crystal; space group; theory; lowest optical phonon at the zone centre (negative if imaginary) [cm⁻¹]
La4Zn3Ga; R-3m; PET-OMat-S (machine-learned potential); 58.40
CsPdTe; C2/m; SevenNet-0 (machine-learned potential); 27.07
Zr3PtPd2Al3; P-62m; PBEsol; 107.3
LaTa2Ru3; P4/mmm; PBEsol; 59.72